Computed values

Within hybrid DFT (HSE06), interstitial Ti in InAl3As4 (space group P-43m) (an ordered alloy) (remark: a lower state may be missing; a further charge may be stable; this method missed its lab check) is found to have a lowest stable net charge of 0.00 e.